First-principles data

- bare W(110) surface, reaction HfCp2Cl2 → C10H9Cl2Hf* + H* (by C-H scission; HfCp2Cl2 = dichlorobis(cyclopentadienyl)hafnium) at a full inhibitor layer of aniline (bound by aniline → C6H6N* + ½ H2; 2.7 per nm²), less one molecule per cell,, supercell area 1.48 nm², p$_{gas}$ = 10 Pa: transition-state theory on rev-vdW-DF2//r²SCAN+rVV10 (remark: not checked against measurements; assumes that the H is carried off; with estimated vibrations) log10 of the net rate per site in s⁻¹ at 150 °C, ignoring competing reactions 4.1, log10 of the net rate per site in s⁻¹ at 250 °C, ignoring competing reactions 4.0, log10 of the net rate per site in s⁻¹ at 350 °C, ignoring competing reactions 3.6